Relaxed structures from a DFT study of an adatom of Ta on free-standing monolayer 2H-WS2

They can include metastable forms and reference structures, such as a clean host or a free molecule. Learned potentials proposed many of the starting structures, and made any amorphous part.

A slab (S72TaW36, charge +2, net moment 1 μB), relaxed in r2SCAN+rVV10:
109
Lattice="19.0199 0 0 -9.5099 16.4717 0 0 0 19" pbc="T T F"
S 3.19 1.841 7.415
S 6.363 1.837 7.409
S 9.536 1.839 7.432
S 1.584 4.585 7.439
S 4.773 4.591 7.41
S 7.95 4.59 7.422
S -0.014 7.308 7.449
S 3.173 7.331 7.419
S 6.361 7.339 7.433
S -1.599 10.057 7.447
S 1.583 10.067 7.435
S -3.187 12.805 7.449
S 0 12.808 7.435
S -4.747 15.55 7.439
S -1.574 15.553 7.419
S 12.712 1.837 7.499
S -0.026 1.874 7.499
S -1.606 4.546 7.513
S 14.274 4.549 7.51
S 11.116 4.58 7.462
S -3.182 7.305 7.477
S 9.525 7.335 7.462
S 12.679 7.32 7.48
S -4.774 10.062 7.477
S 4.766 10.079 7.452
S 7.947 10.089 7.499
S 11.076 10.086 7.51
S -6.375 12.806 7.513
S 3.189 12.822 7.473
S -7.899 15.511 7.499
S 1.602 15.559 7.452
S 15.858 1.761 7.615
S 6.377 12.844 7.586
S 9.454 12.852 7.615
S 4.802 15.572 7.585
S 7.934 15.561 7.754
W 3.215 0.042 9.004
W 6.362 0.009 8.981
W 9.506 0.004 8.994
W 1.644 2.761 9.004
W 4.784 2.761 8.976
W 7.939 2.755 8.982
W 11.095 2.751 9.028
W 0.005 5.49 9.029
W 3.189 5.503 8.982
W 6.356 5.497 8.982
W 9.517 5.494 9.012
W 12.679 5.491 9.048
W -1.587 8.234 9.02
W 1.585 8.232 8.994
W 4.757 8.229 8.994
W 7.931 8.232 9.028
W 11.096 8.234 9.048
W 14.263 8.234 9.043
W -3.172 10.979 9.02
W -0.007 10.977 8.999
W 3.16 10.972 9.014
W -4.752 13.73 9.028
W -1.587 13.728 8.994
W 1.572 13.721 9.014
W 12.645 0.007 9.06
W 0.145 0.083 9.064
W 14.257 2.745 9.11
W 17.425 2.757 9.122
W 15.844 5.494 9.066
W 6.33 10.947 9.061
W 9.506 10.974 9.111
W 12.681 10.973 9.066
W 4.721 13.706 9.105
W 11.101 13.711 9.122
W 7.881 13.705 9.26
W 6.299 16.444 9.259
S 6.362 1.842 10.541
S 4.777 4.588 10.542
S 9.494 1.831 10.564
S 12.634 1.838 10.632
S 3.235 1.867 10.567
S -1.575 4.629 10.634
S 1.631 4.604 10.565
S 7.924 4.574 10.556
S 11.08 4.578 10.594
S 14.251 4.601 10.639
S -3.164 7.339 10.607
S 0.013 7.33 10.576
S 3.174 7.319 10.553
S 6.333 7.305 10.564
S 9.505 7.305 10.594
S 12.68 7.32 10.611
S 4.72 10.022 10.585
S 7.909 10.021 10.632
S 11.111 10.04 10.639
S -4.735 10.061 10.607
S -1.58 10.068 10.576
S 1.571 10.052 10.564
S -6.288 12.792 10.634
S -3.155 12.817 10.576
S -0.018 12.805 10.564
S 3.106 12.774 10.61
S 1.53 15.547 10.584
S -4.706 15.581 10.564
S -1.584 15.56 10.553
S 15.827 1.869 10.726
S 0.068 1.975 10.685
S 6.231 12.677 10.685
S 9.533 12.771 10.726
S -7.763 15.542 10.684
S 4.584 15.528 10.685
S 7.282 15.186 11.236
Ta 9.192 16.286 11.591

A slab (S72TaW36, charge +2, net moment 3 μB), relaxed in r2SCAN+rVV10:
109
Lattice="19.0199 0 0 -9.5099 16.4717 0 0 0 19" pbc="T T F"
S 0 1.822 7.232
S 3.173 1.832 7.194
S 6.339 1.832 7.177
S 9.51 1.832 7.167
S 12.682 1.833 7.177
S 15.846 1.832 7.194
S -1.588 4.564 7.194
S 1.587 4.564 7.194
S 4.757 4.572 7.177
S 7.926 4.575 7.165
S 11.095 4.575 7.166
S 14.263 4.573 7.177
S -3.171 7.317 7.17
S 0 7.31 7.176
S 3.172 7.317 7.17
S 6.342 7.319 7.167
S 9.51 7.32 7.166
S 12.678 7.319 7.167
S -4.758 10.066 7.17
S -1.586 10.064 7.167
S 1.587 10.065 7.167
S 4.759 10.066 7.17
S 7.929 10.065 7.178
S 11.092 10.065 7.178
S -6.35 12.813 7.194
S -3.178 12.815 7.176
S 0.001 12.813 7.167
S 3.18 12.816 7.176
S 6.352 12.815 7.195
S 9.509 12.806 7.194
S -7.931 15.56 7.231
S -4.762 15.563 7.194
S -1.586 15.559 7.17
S 1.588 15.559 7.17
S 4.765 15.564 7.194
S 7.933 15.56 7.234
W 6.349 0.004 8.743
W 9.511 0.003 8.732
W 12.672 0.004 8.743
W 7.929 2.749 8.734
W 11.091 2.749 8.734
W 3.178 5.495 8.743
W 6.345 5.492 8.734
W 9.51 5.49 8.73
W 12.675 5.492 8.734
W 15.842 5.495 8.743
W -1.586 8.235 8.733
W 1.587 8.235 8.733
W 4.758 8.234 8.732
W 7.927 8.23 8.734
W 11.094 8.23 8.734
W 14.263 8.234 8.732
W -3.17 10.979 8.733
W 0.001 10.981 8.729
W 3.172 10.98 8.733
W 6.34 10.972 8.744
W 12.681 10.971 8.743
W -1.584 13.727 8.733
W 1.585 13.728 8.733
W 0 -0.001 8.78
W 3.187 0.023 8.775
W 15.835 0.024 8.775
W 1.614 2.747 8.775
W 17.405 2.746 8.774
W 4.765 2.75 8.753
W 14.255 2.751 8.754
W 0 5.488 8.752
W 9.51 10.969 8.754
W -4.756 13.727 8.752
W 4.758 13.728 8.753
W 7.938 13.701 8.776
W 11.082 13.699 8.774
S 3.199 1.846 10.337
S 6.359 1.834 10.307
S 9.51 1.832 10.297
S 12.662 1.835 10.307
S 15.82 1.847 10.338
S -1.599 4.6 10.317
S 1.6 4.601 10.317
S 4.768 4.588 10.307
S 7.93 4.578 10.297
S 11.09 4.578 10.297
S 14.252 4.589 10.307
S -3.173 7.329 10.3
S 0 7.329 10.302
S 3.174 7.329 10.299
S 6.342 7.319 10.297
S 9.51 7.314 10.297
S 12.679 7.319 10.297
S 7.92 10.047 10.307
S 11.101 10.047 10.307
S -4.749 10.058 10.3
S -1.583 10.066 10.295
S 1.584 10.067 10.295
S 4.75 10.058 10.3
S -6.324 12.786 10.317
S -3.162 12.806 10.301
S 0.001 12.809 10.294
S 3.163 12.807 10.302
S 6.325 12.785 10.318
S 9.511 12.777 10.338
S -7.875 15.528 10.349
S -4.725 15.555 10.317
S -1.575 15.555 10.299
S 1.576 15.555 10.299
S 4.726 15.557 10.318
S 0 1.89 10.354
S 7.861 15.519 10.372
Ta 0.004 0 11.835

A slab (S72TaW36, charge +2, net moment 1 μB), relaxed in r2SCAN+rVV10:
109
Lattice="19.0199 0 0 -9.5099 16.4717 0 0 0 19" pbc="T T F"
S -0.001 1.838 7.224
S 3.178 1.835 7.198
S 6.343 1.832 7.195
S 9.512 1.833 7.191
S 12.682 1.834 7.201
S 15.849 1.835 7.212
S -1.588 4.573 7.215
S 1.587 4.575 7.207
S 4.759 4.576 7.196
S 7.928 4.577 7.189
S 11.097 4.577 7.192
S 14.265 4.575 7.204
S -3.171 7.318 7.201
S -0.001 7.314 7.202
S 3.172 7.32 7.193
S 6.344 7.321 7.191
S 9.513 7.321 7.192
S 12.68 7.32 7.196
S -4.757 10.065 7.201
S -1.587 10.064 7.196
S 1.586 10.064 7.193
S 4.757 10.064 7.194
S 7.93 10.065 7.201
S 11.095 10.066 7.204
S -6.343 12.809 7.214
S -3.175 12.813 7.201
S -0.001 12.812 7.193
S 3.174 12.813 7.198
S 6.344 12.806 7.209
S 9.514 12.808 7.212
S 7.91 15.547 7.221
S -7.918 15.551 7.224
S -4.753 15.558 7.207
S -1.584 15.558 7.193
S 1.584 15.559 7.194
S 4.753 15.562 7.209
W 3.185 0.025 8.776
W 6.349 0.004 8.762
W 9.51 0.003 8.756
W 12.67 0.004 8.765
W 15.829 0.016 8.784
W 1.614 2.745 8.776
W 7.93 2.749 8.755
W 11.093 2.749 8.759
W 14.258 2.75 8.775
W 4.765 2.75 8.767
W 17.419 2.752 8.791
W 0 5.489 8.773
W 3.178 5.495 8.762
W 6.346 5.492 8.756
W 9.511 5.491 8.755
W 12.677 5.492 8.762
W 15.845 5.494 8.771
W -1.585 8.236 8.763
W 1.588 8.235 8.759
W 4.758 8.233 8.756
W 7.927 8.231 8.759
W 11.095 8.232 8.762
W 14.263 8.234 8.763
W -3.17 10.98 8.763
W 0 10.981 8.757
W 3.171 10.979 8.758
W 6.339 10.97 8.765
W 9.511 10.972 8.775
W 12.681 10.974 8.771
W -4.755 13.726 8.773
W -1.584 13.728 8.759
W 1.584 13.727 8.758
W 4.755 13.725 8.769
W 7.929 13.7 8.784
W 11.094 13.708 8.791
W 9.505 16.468 8.755
S 0.015 1.846 10.343
S 3.195 1.844 10.345
S 6.355 1.835 10.325
S 9.51 1.833 10.321
S 12.665 1.834 10.33
S -1.591 4.596 10.343
S 1.599 4.59 10.331
S 4.767 4.585 10.325
S 7.929 4.577 10.32
S 11.091 4.577 10.323
S 14.255 4.584 10.333
S -3.171 7.327 10.329
S 0.003 7.327 10.327
S 3.174 7.325 10.323
S 6.342 7.318 10.321
S 9.51 7.315 10.323
S 12.678 7.319 10.327
S -4.749 10.061 10.329
S -1.582 10.067 10.324
S 1.585 10.066 10.321
S 4.75 10.058 10.323
S 7.921 10.051 10.33
S 11.098 10.052 10.333
S -6.324 12.795 10.343
S -3.163 12.81 10.327
S 0.001 12.81 10.321
S 3.164 12.807 10.324
S 6.324 12.788 10.335
S 7.886 15.534 10.327
S -7.902 15.56 10.342
S -4.734 15.561 10.331
S -1.578 15.557 10.323
S 1.576 15.556 10.323
S 4.727 15.553 10.335
S 15.83 1.843 10.351
S 9.512 12.787 10.351
Ta 9.478 16.449 11.811

A slab (S72TaW36, net moment 1 μB), relaxed in r2SCAN+rVV10:
109
Lattice="19.0199 0 0 -9.5099 16.4717 0 0 0 19" pbc="T T F"
S -0.002 2.02 7.578
S 3.204 1.787 7.747
S 6.349 1.859 7.692
S 9.511 1.862 7.679
S 12.672 1.858 7.698
S -1.608 4.576 7.742
S 1.607 4.576 7.74
S 4.767 4.594 7.741
S 7.933 4.626 7.731
S 11.088 4.625 7.733
S 14.253 4.592 7.745
S 0 7.296 7.741
S -1.591 10.033 7.729
S 1.592 10.034 7.73
S -3.17 12.779 7.721
S 0.001 12.772 7.687
S 3.172 12.78 7.726
S -1.568 15.538 7.659
S 1.571 15.538 7.662
S 15.816 1.786 7.753
S -3.184 7.314 7.754
S 3.184 7.315 7.753
S 6.367 7.363 7.783
S 9.51 7.384 7.802
S 12.654 7.361 7.784
S -4.776 10.06 7.781
S 4.776 10.061 7.784
S -6.347 12.803 7.84
S 6.346 12.803 7.845
S -7.77 15.455 7.776
S -4.726 15.538 7.755
S 4.727 15.538 7.762
S 7.77 15.455 7.783
S 7.976 10.139 7.873
S 11.042 10.139 7.872
S 9.509 12.938 8.044
W 0.002 0.047 8.894
W 6.408 0.009 9.239
W 9.51 0.004 9.221
W 12.612 0.009 9.246
W -1.564 13.712 9.248
W 1.611 2.714 9.265
W 4.778 2.749 9.288
W 14.243 2.749 9.294
W 17.409 2.714 9.269
W 7.935 2.765 9.259
W 11.085 2.765 9.261
W 0 5.465 9.3
W 3.178 5.484 9.311
W 6.35 5.505 9.313
W 9.51 5.515 9.318
W 12.67 5.505 9.315
W 15.842 5.485 9.314
W -4.749 8.228 9.337
W -1.582 8.214 9.305
W 1.582 8.214 9.305
W 4.749 8.228 9.337
W -3.149 10.963 9.306
W 0 10.958 9.277
W 3.149 10.963 9.309
W -4.691 13.701 9.334
W 1.564 13.712 9.251
W 4.69 13.701 9.34
W 7.929 8.265 9.385
W 11.091 8.266 9.384
W -6.317 10.971 9.389
W 6.317 10.971 9.393
W -6.254 16.45 9.381
W 6.254 16.451 9.387
W 9.51 11.047 9.491
W -7.757 13.776 9.551
W 7.756 13.775 9.556
S 0.001 1.624 10.731
S 6.379 1.832 10.823
S 9.509 1.825 10.805
S 12.64 1.833 10.829
S -0.001 12.802 10.821
S -1.538 15.554 10.798
S 1.536 15.555 10.802
S 3.206 1.85 10.867
S 15.816 1.851 10.873
S -1.584 4.53 10.852
S 1.585 4.529 10.85
S 4.769 4.568 10.865
S 7.931 4.567 10.859
S 11.088 4.568 10.861
S 14.251 4.57 10.869
S -3.154 7.302 10.884
S 0 7.29 10.867
S 3.155 7.301 10.883
S 6.329 7.311 10.907
S 9.51 7.314 10.926
S 12.691 7.312 10.907
S -4.7 10.041 10.906
S -1.563 10.048 10.86
S 1.562 10.047 10.861
S 4.699 10.039 10.909
S -3.089 12.797 10.862
S 3.088 12.796 10.866
S -4.56 15.568 10.85
S 4.561 15.568 10.858
S 7.901 10.074 10.987
S 11.12 10.075 10.986
S -6.176 12.738 10.982
S 6.175 12.736 10.988
S 9.512 12.961 11.118
Ta 9.512 15.591 11.124
S -7.219 15.372 11.419
S 7.222 15.372 11.422

A slab (S72TaW36, net moment 5 μB), relaxed in r2SCAN+rVV10:
109
Lattice="19.0199 0 0 -9.5099 16.4717 0 0 0 19" pbc="T T F"
S 0 1.817 7.215
S 3.169 1.829 7.179
S 6.338 1.83 7.167
S 9.51 1.829 7.162
S 12.683 1.83 7.167
S 15.851 1.829 7.18
S -1.585 4.569 7.175
S 1.585 4.569 7.174
S 4.754 4.573 7.167
S 7.925 4.575 7.161
S 11.096 4.575 7.161
S 14.266 4.573 7.167
S -3.169 7.319 7.164
S 0 7.315 7.168
S 3.17 7.319 7.164
S 6.34 7.321 7.161
S 9.51 7.321 7.161
S 12.681 7.32 7.162
S -4.755 10.066 7.164
S -1.585 10.065 7.163
S 1.586 10.065 7.163
S 4.756 10.067 7.164
S 7.927 10.068 7.167
S 11.094 10.068 7.167
S -6.345 12.814 7.175
S -3.174 12.813 7.168
S 0 12.811 7.163
S 3.175 12.813 7.168
S 6.345 12.814 7.175
S 9.51 12.812 7.18
S -7.936 15.563 7.215
S -4.759 15.559 7.175
S -1.586 15.556 7.164
S 1.586 15.556 7.164
S 4.76 15.559 7.175
S 7.936 15.563 7.215
W 3.182 0.009 8.748
W 6.344 0 8.731
W 9.51 0 8.726
W 12.676 0 8.731
W 15.838 0.008 8.748
W 4.76 2.748 8.735
W 7.927 2.746 8.725
W 11.094 2.745 8.725
W 14.261 2.747 8.736
W 1.599 2.75 8.748
W 17.421 2.75 8.748
W -3.172 5.493 8.731
W 0 5.489 8.737
W 3.173 5.493 8.731
W 6.342 5.491 8.725
W 9.51 5.49 8.723
W 12.679 5.491 8.725
W -4.755 8.235 8.726
W -1.585 8.236 8.727
W 1.586 8.236 8.727
W 4.755 8.235 8.725
W 7.925 8.234 8.725
W 11.095 8.234 8.725
W -6.338 10.977 8.731
W -3.169 10.98 8.727
W 0 10.981 8.725
W 3.17 10.98 8.727
W 6.339 10.977 8.731
W 9.51 10.975 8.735
W -4.756 13.727 8.737
W -1.584 13.726 8.727
W 1.585 13.726 8.727
W 4.756 13.726 8.737
W 7.927 13.711 8.748
W 11.093 13.711 8.748
W 0 -0.001 8.781
S 3.185 1.839 10.314
S 6.348 1.832 10.293
S 9.51 1.83 10.288
S 12.672 1.832 10.294
S 15.835 1.838 10.314
S -1.592 4.59 10.303
S 1.593 4.59 10.303
S 4.761 4.581 10.293
S 7.927 4.576 10.286
S 11.093 4.576 10.287
S 14.259 4.581 10.294
S -3.171 7.325 10.291
S 0 7.324 10.292
S 3.172 7.325 10.291
S 6.341 7.32 10.288
S 9.51 7.318 10.287
S 12.68 7.32 10.288
S -4.751 10.062 10.291
S -1.584 10.066 10.289
S 1.584 10.066 10.289
S 4.752 10.062 10.291
S 7.923 10.057 10.293
S 11.097 10.057 10.293
S -6.33 12.797 10.303
S -3.166 12.809 10.292
S 0 12.81 10.289
S 3.167 12.809 10.292
S 6.331 12.797 10.303
S 9.51 12.793 10.314
S -4.738 15.555 10.303
S -1.58 15.555 10.291
S 1.58 15.555 10.291
S 4.738 15.555 10.303
S 0 1.898 10.384
S -7.866 15.522 10.384
S 7.867 15.522 10.383
Ta 0.001 0 11.839

A slab (S72TaW36, net moment 3 μB), relaxed in r2SCAN+rVV10:
109
Lattice="19.0199 0 0 -9.5099 16.4717 0 0 0 19" pbc="T T F"
S 0 1.81 7.227
S 3.17 1.831 7.186
S 6.338 1.829 7.175
S 9.51 1.828 7.169
S 12.681 1.829 7.174
S 15.849 1.831 7.184
S -1.585 4.564 7.184
S 1.585 4.563 7.185
S 4.755 4.572 7.174
S 7.925 4.574 7.168
S 11.095 4.574 7.167
S 14.265 4.572 7.173
S -3.169 7.318 7.17
S 0 7.311 7.176
S 3.169 7.317 7.171
S 6.34 7.32 7.168
S 9.51 7.321 7.167
S 12.68 7.32 7.168
S -4.755 10.066 7.17
S -1.585 10.064 7.17
S 1.585 10.064 7.17
S 4.756 10.066 7.171
S 7.927 10.068 7.174
S 11.093 10.068 7.173
S -6.344 12.814 7.182
S -3.175 12.813 7.175
S 0 12.81 7.17
S 3.175 12.813 7.175
S 6.345 12.814 7.183
S 9.51 12.814 7.186
S -7.94 15.565 7.225
S -4.761 15.561 7.183
S -1.586 15.556 7.171
S 1.586 15.556 7.171
S 4.762 15.56 7.183
S 7.94 15.565 7.224
W 6.345 -0.001 8.739
W 9.51 -0.001 8.733
W 12.675 0 8.738
W 4.761 2.747 8.744
W 7.927 2.745 8.732
W 11.093 2.745 8.732
W 14.259 2.747 8.742
W 0 5.484 8.746
W 3.174 5.492 8.738
W 6.342 5.491 8.732
W 9.51 5.49 8.729
W 12.678 5.491 8.731
W 15.846 5.492 8.737
W -4.755 8.234 8.731
W -1.585 8.234 8.734
W 1.585 8.234 8.734
W 4.755 8.234 8.732
W 7.925 8.233 8.732
W 11.095 8.233 8.731
W -6.339 10.976 8.737
W -3.169 10.979 8.733
W 0 10.979 8.732
W 3.17 10.979 8.734
W 6.339 10.976 8.738
W 9.51 10.977 8.742
W -4.756 13.727 8.744
W -1.584 13.725 8.734
W 1.584 13.725 8.734
W 4.757 13.727 8.744
W 3.179 0.014 8.753
W 15.842 0.015 8.751
W 1.606 2.74 8.758
W 17.413 2.741 8.755
W 7.928 13.712 8.757
W 11.092 13.711 8.757
W 9.51 16.468 8.8
S 3.191 1.836 10.327
S 6.35 1.831 10.301
S 9.51 1.83 10.295
S 12.671 1.831 10.3
S 15.83 1.837 10.325
S -1.596 4.587 10.308
S 1.595 4.588 10.31
S 4.763 4.58 10.301
S 7.928 4.576 10.294
S 11.093 4.576 10.293
S 14.257 4.58 10.3
S -3.172 7.323 10.297
S 0 7.322 10.299
S 3.172 7.324 10.298
S 6.341 7.32 10.295
S 9.51 7.318 10.293
S 12.679 7.32 10.294
S -4.752 10.061 10.297
S -1.584 10.064 10.296
S 1.584 10.065 10.296
S 4.752 10.061 10.298
S 7.924 10.057 10.3
S 11.097 10.057 10.3
S -6.329 12.794 10.31
S -3.166 12.808 10.298
S 0 12.809 10.296
S 3.167 12.809 10.299
S 6.33 12.795 10.31
S 9.51 12.795 10.323
S -4.741 15.556 10.31
S -1.58 15.554 10.299
S 1.581 15.554 10.298
S 4.742 15.557 10.308
S -0.001 1.909 10.409
S -7.872 15.513 10.397
S 7.879 15.518 10.391
Ta 0.009 0.008 11.833

A slab (S72TaW36, charge +1), relaxed in r2SCAN+rVV10:
109
Lattice="19.0199 0 0 -9.5099 16.4717 0 0 0 19" pbc="T T F"
S 0 1.992 7.573
S -1.57 15.541 7.634
S 1.572 15.541 7.634
S 3.2 1.789 7.725
S 15.821 1.789 7.725
S 6.347 1.858 7.667
S 9.511 1.861 7.651
S 12.674 1.858 7.667
S -1.604 4.57 7.72
S 1.605 4.57 7.72
S 4.764 4.59 7.716
S 7.932 4.621 7.701
S 11.089 4.621 7.701
S 14.256 4.59 7.716
S -3.182 7.313 7.727
S 0.001 7.295 7.717
S 3.183 7.313 7.727
S 6.364 7.357 7.748
S 12.657 7.356 7.748
S -1.591 10.036 7.702
S 1.592 10.036 7.702
S -4.776 10.063 7.745
S 4.777 10.063 7.745
S -3.174 12.785 7.692
S 0.001 12.777 7.662
S 3.175 12.785 7.693
S -7.779 15.463 7.718
S -4.733 15.547 7.725
S 4.735 15.547 7.725
S 7.78 15.463 7.719
S 9.51 7.376 7.762
S 7.974 10.128 7.822
S 11.047 10.128 7.822
S -6.356 12.813 7.801
S 6.357 12.813 7.801
S 9.51 12.907 7.96
W 0.001 0.012 8.882
W 6.403 0.011 9.215
W 9.511 0.005 9.196
W 12.618 0.011 9.215
W 7.936 2.764 9.233
W 11.085 2.764 9.233
W 0.001 10.962 9.25
W -1.569 13.716 9.223
W 1.57 13.716 9.223
W 1.616 2.713 9.253
W 4.778 2.747 9.265
W 14.243 2.747 9.265
W 17.404 2.713 9.253
W 0.001 5.464 9.28
W 3.177 5.483 9.288
W 6.35 5.503 9.283
W 9.51 5.512 9.285
W 12.671 5.503 9.283
W 15.843 5.483 9.288
W -4.753 8.231 9.304
W -1.583 8.216 9.279
W 1.584 8.216 9.279
W 4.754 8.231 9.304
W 7.93 8.261 9.344
W 11.091 8.261 9.344
W -6.328 10.974 9.346
W -3.155 10.968 9.276
W 3.156 10.968 9.276
W 6.329 10.975 9.346
W -4.702 13.712 9.298
W 4.704 13.712 9.298
W -6.274 16.446 9.348
W 6.275 16.446 9.348
W 9.511 11.035 9.439
W -7.814 13.79 9.472
W 7.815 13.79 9.472
S 0.001 1.642 10.72
S 3.208 1.845 10.843
S 6.38 1.832 10.801
S 9.51 1.826 10.78
S 12.641 1.832 10.801
S 15.813 1.845 10.843
S -1.586 4.535 10.833
S 1.587 4.535 10.833
S 4.771 4.569 10.841
S 7.933 4.568 10.83
S 11.088 4.568 10.831
S 14.25 4.569 10.841
S 0.001 7.296 10.842
S -1.567 10.053 10.832
S 1.568 10.053 10.832
S -3.104 12.802 10.832
S 0.001 12.806 10.794
S 3.105 12.802 10.832
S -4.574 15.569 10.82
S -1.541 15.556 10.775
S 1.542 15.556 10.775
S 4.575 15.569 10.82
S -3.159 7.306 10.854
S 3.16 7.306 10.854
S 6.333 7.313 10.873
S 9.51 7.313 10.889
S 12.688 7.313 10.873
S -4.712 10.05 10.871
S 4.713 10.05 10.871
S 7.904 10.073 10.942
S 11.117 10.073 10.942
S -6.22 12.759 10.922
S 6.221 12.758 10.922
S 9.51 12.95 11.069
Ta 9.511 15.621 11.14
S -7.235 15.384 11.427
S 7.237 15.384 11.427

A slab (S72TaW36, charge +1, net moment 4 μB), relaxed in r2SCAN+rVV10:
109
Lattice="19.0199 0 0 -9.5099 16.4717 0 0 0 19" pbc="T T F"
S 0.001 1.827 7.102
S 3.174 1.831 7.083
S 6.341 1.831 7.076
S 9.511 1.83 7.071
S 12.681 1.832 7.076
S 15.847 1.833 7.083
S -1.587 4.569 7.086
S 1.587 4.568 7.086
S 4.756 4.574 7.076
S 7.925 4.574 7.07
S 11.095 4.575 7.07
S 14.264 4.575 7.076
S -3.171 7.32 7.074
S 0 7.314 7.078
S 3.17 7.319 7.074
S 6.34 7.319 7.071
S 9.509 7.319 7.07
S 12.679 7.32 7.071
S -4.757 10.066 7.074
S -1.586 10.066 7.073
S 1.586 10.066 7.073
S 4.757 10.066 7.074
S 7.926 10.064 7.076
S 11.093 10.064 7.076
S -6.347 12.812 7.086
S -3.175 12.815 7.079
S 0.001 12.813 7.074
S 3.177 12.815 7.078
S 6.347 12.812 7.086
S 9.51 12.805 7.083
S -7.927 15.557 7.102
S -4.759 15.561 7.086
S -1.585 15.558 7.074
S 1.588 15.558 7.074
S 4.761 15.562 7.087
S 7.928 15.557 7.101
W 0.001 0 8.649
W 6.345 0.003 8.642
W 9.511 0.001 8.636
W 12.677 0.004 8.642
W 4.763 2.748 8.645
W 7.928 2.746 8.636
W 11.093 2.747 8.636
W 14.259 2.75 8.645
W 0 5.487 8.647
W 3.175 5.492 8.642
W 6.343 5.49 8.635
W 9.51 5.489 8.633
W 12.677 5.491 8.636
W 15.845 5.493 8.641
W -1.586 8.235 8.637
W 1.586 8.235 8.637
W 4.756 8.234 8.636
W 7.925 8.231 8.635
W 11.093 8.232 8.636
W 14.263 8.235 8.636
W -3.171 10.981 8.638
W 0.001 10.982 8.636
W 3.172 10.981 8.637
W 6.341 10.975 8.642
W 9.509 10.971 8.645
W 12.679 10.975 8.642
W -4.758 13.728 8.647
W -1.584 13.727 8.638
W 1.586 13.728 8.638
W 4.76 13.729 8.648
W 3.178 0.018 8.656
W 15.844 0.019 8.655
W 1.606 2.742 8.655
W 17.416 2.743 8.655
W 7.938 13.71 8.655
W 11.083 13.709 8.655
S 3.19 1.841 10.224
S 6.351 1.833 10.205
S 9.511 1.832 10.199
S 12.671 1.835 10.205
S 15.832 1.842 10.224
S 0.001 1.852 10.233
S -1.593 4.587 10.21
S 1.593 4.585 10.21
S 4.763 4.581 10.204
S 7.928 4.576 10.198
S 11.092 4.577 10.198
S 14.257 4.583 10.204
S -3.172 7.325 10.201
S 0 7.324 10.202
S 3.172 7.324 10.201
S 6.341 7.318 10.199
S 9.509 7.316 10.198
S 12.678 7.32 10.199
S -4.753 10.062 10.202
S -1.584 10.067 10.199
S 1.585 10.066 10.199
S 4.753 10.062 10.201
S 7.923 10.054 10.205
S 11.096 10.054 10.205
S -6.335 12.798 10.21
S -3.167 12.81 10.202
S 0.001 12.811 10.2
S 3.169 12.811 10.203
S 6.336 12.798 10.21
S 9.51 12.788 10.224
S -7.905 15.544 10.232
S 7.908 15.546 10.23
S -4.741 15.558 10.21
S -1.579 15.557 10.202
S 1.582 15.557 10.202
S 4.744 15.559 10.21
Ta 9.508 16.469 11.93

A slab (S72TaW36, charge +1, net moment 2 μB), relaxed in r2SCAN+rVV10:
109
Lattice="19.0199 0 0 -9.5099 16.4717 0 0 0 19" pbc="T T F"
S 9.485 1.837 7.425
S 12.661 1.835 7.397
S 15.84 1.836 7.399
S -1.579 4.59 7.424
S 11.073 4.588 7.415
S 14.252 4.589 7.397
S -3.17 7.333 7.409
S 0.018 7.311 7.438
S 12.661 7.339 7.426
S -4.762 10.079 7.445
S -1.581 10.068 7.427
S 1.601 10.057 7.439
S 0 12.806 7.427
S 3.187 12.801 7.438
S 4.746 15.544 7.424
S -1.6 15.556 7.445
S 1.575 15.55 7.409
S 6.308 1.836 7.495
S 0.034 1.877 7.474
S 1.611 4.55 7.499
S 4.748 4.547 7.506
S 7.906 4.579 7.458
S 3.185 7.305 7.471
S 6.343 7.319 7.476
S 9.497 7.335 7.458
S 4.776 10.06 7.471
S 7.946 10.087 7.506
S 11.074 10.09 7.495
S -3.189 12.822 7.47
S 6.375 12.801 7.499
S 7.901 15.503 7.474
S 3.164 1.751 7.613
S -6.376 12.846 7.587
S 9.575 12.856 7.613
S -4.803 15.57 7.586
S -7.928 15.558 7.753
W 9.517 0.001 8.985
W 12.662 0.006 8.967
W 15.81 0.03 8.985
W 18.875 0.084 9.043
W 7.927 2.749 9.022
W 11.086 2.752 8.971
W 14.245 2.756 8.96
W 17.389 2.765 8.985
W -0.001 5.493 9.015
W 6.342 5.49 9.043
W 9.506 5.492 9.006
W 12.67 5.495 8.972
W 15.836 5.503 8.967
W -4.752 8.229 8.985
W -1.582 8.232 8.984
W 1.589 8.234 9.012
W 4.759 8.234 9.037
W 7.926 8.235 9.043
W 11.092 8.232 9.022
W -3.156 10.971 9.008
W 0.009 10.976 8.991
W 3.174 10.978 9.012
W -1.569 13.719 9.008
W 1.589 13.725 8.984
W 4.752 13.726 9.015
W 6.379 0.006 9.053
W 4.76 2.742 9.105
W 1.594 2.762 9.108
W 3.176 5.495 9.058
W 12.694 10.945 9.053
W 6.339 10.973 9.058
W 9.515 10.978 9.106
W -4.717 13.704 9.105
W 7.915 13.71 9.108
W -7.881 13.707 9.263
W -6.301 16.443 9.263
S 12.668 1.839 10.527
S 15.798 1.86 10.547
S -1.625 4.6 10.548
S 11.102 4.571 10.546
S 14.251 4.581 10.527
S -3.17 7.315 10.542
S 1.59 15.559 10.542
S 4.713 15.579 10.548
S 6.387 1.836 10.625
S 9.531 1.829 10.554
S -0.062 1.948 10.636
S 1.574 4.626 10.624
S 4.768 4.599 10.632
S 7.943 4.576 10.587
S -0.011 7.329 10.565
S 3.164 7.338 10.599
S 6.342 7.32 10.605
S 9.518 7.304 10.587
S 12.692 7.303 10.554
S -4.716 10.019 10.577
S 7.911 10.043 10.632
S 11.113 10.023 10.625
S -1.567 10.051 10.556
S 1.582 10.068 10.568
S 4.737 10.062 10.599
S -3.102 12.772 10.606
S 0.022 12.804 10.556
S 3.158 12.816 10.565
S 6.29 12.796 10.624
S -1.525 15.546 10.577
S 7.792 15.551 10.636
S 3.185 1.869 10.72
S -6.229 12.669 10.679
S 9.484 12.779 10.72
S -4.577 15.532 10.679
S -7.238 15.161 11.293
Ta -9.152 16.265 11.603
